DFT-r2SCAN gives AgCaO2 [C2/m, #12] an EFG tensor eigenvalue Vzz for Ca of -3.27 ×10²¹ V/m², a ηQ(Ca) of 0.27, an absolute value of the nuclear quadrupole coupling constant of calcium of 3.23 MHz and a highest zero-field quadrupole resonance frequency of the Ca nuclei of 0.687 MHz.